Crystal  Symmetry  Case  Method  e²qQ/h of ²⁷Al [MHz]  Voronoi spin population of the atom [electrons]
wurtzite AlN  P63mc  Mn on Al's site, charge +2, spin 1, about C3v symmetry, nucleus: Al with 4 N at 1.86 to 2.00 Å, 3.1 Å from the atom with the most spin, mean of 3 alike  r2SCAN on HSE06 geometries  10.7  0.007